compound	symmetry	system	functional	remark	conduction band minimum below the vacuum level [eV]	lab value
(11-20)-oriented ordered Rb$_{0.5}$K$_{0.5}$AgTe surface	P-3m1	9.5 Å thick	WC	-	2.54	-
(001)-oriented wolframite-type GaTaO$_{4}$ surface	-	9.9 Å thick	DFT (LDA)	-	4.31	-
Cd4HgSe5	R3m	(11-20) surface, 6.5 Å film	HSEsol	-	4.08	-
(11-20)-oriented NaBeP surface	P-6m2	9.1 Å thick	HSE12s	-	3.11	-
(100)-oriented BaZnTiSe$_{4}$ surface	P4/nbm	4.1 Å thick	DFT-PBEsol	-	3.64	-
(11-20)-oriented ZnSe surface	R3m	6.0 Å thick	DFT-PBEsol	-	3.63	ZnSe (F-43m): electron affinity = 4.09 eV (approximate value)
Pb4SnSe5	Immm	(100) surface, 4.3 Å film	DFT-r2SCAN	-	3.18	-
(11-20)-oriented Li$_{3}$CuCl$_{4}$ surface	R3m	5.7 Å thick	DFT-PBEsol	-	2.43	-
(110)-oriented CsZnBr$_{3}$ surface	C2/m	7.7 Å thick	TPSS	-	2.26	-
(11-20)-oriented ordered In$_{0.4}$Al$_{0.6}$P$_{0.6}$Sb$_{0.4}$ surface	R3m	4.2 Å thick	HISS	-	3.55	-
InSiTe3	-	sheet	vdW-DF3-opt2	-	4.61	-
Ba2CdAsBi	Cmc21	(110) surface, 4.6 Å film	DFT-r2SCAN	-	1.82	-
(110)-oriented vacancy-ordered double perovskite Rb$_{2}$PdBr$_{6}$ surface	-	7.3 Å thick	DFT-PBEsol	-	5.50	-
In4Se3S	-	sheet	r2SCAN+D4	doubtful	4.29	-
(11-20)-oriented Mg$_{2}$NiO$_{3}$ surface	P-3m1	6.0 Å thick	HISS	-	2.28	-
(010)-oriented SrBiO$_{2}$Br surface	P2$_{1}$/m	6.4 Å thick	DFT-PBEsol	doubtful: the cell's symmetry or starting geometry may have kept it from a lower structure	2.06	-
Mo$_{3}$Re$_{2}$S$_{10}$	Cm	ultrathin sheet, 1 layer thick	DFT-r2SCAN	-	4.37	-
Cs2KRhF6	Fm-3m	(110) surface, 9.6 Å film	vdW-DF3-opt2	-	2.84	-
(11-20)-oriented NaLiZnTe$_{2}$ surface	P3m1	13.3 Å thick	DFT-HSE06	-	2.94	-
Pb3SnS2Se2	P4/mmm	(110) surface, 14.9 Å film	DFT-HSE06	-	3.46	-
SbSeCl	R-3m	ultrathin sheet, 2-layer-thick film	r2SCAN+D4	-	4.48	-
KZn4P3 (potassium zinc phosphide)	R-3m	(11-20) facet, 8.0 Å film	DFT-HSE06	-	2.82	-
PbS	P63/mmc	(11-20) surface, 8.1 Å film	HSEsol	-	3.47	PbS (Fm-3m): electron affinity = 4.6 eV (300 K)
MgZn2SSe2	I-4m2	(100) surface, 9.9 Å film	DFT-PBEsol	-	3.77	-
(11-20)-oriented Al$_{2}$B$_{2}$P$_{3}$As surface	P3m1	5.3 Å thick	DFT-r2SCAN	-	4.83	-
(110)-oriented ordered MgSe$_{0.5}$Te$_{0.5}$ surface	I-42d	13.1 Å thick	DFT-r2SCAN	-	3.07	-
Sb2SeTe2	P21/m	sheet, 3 layers	rVV10	-	4.81	-
CsMgBr3	P63/mmc	(10-10) surface, 13.1 Å film	DFT-r2SCAN	-	1.02	-
(001)-oriented K$_{2}$OsBr$_{6}$ surface	C2/m	17.8 Å thick	HSE12	-	4.45	-
K2MgGeS4	I-42m	(100) surface, 3.8 Å film	mBEEF	-	3.09	-
(111)-oriented Cs$_{2}$PoAt$_{6}$ surface	Fm-3m	20.7 Å thick	TASK	-	3.74	-
TlAsTe2	R3m	(11-20) surface, 10.4 Å film	DFT-PBEsol	-	3.93	-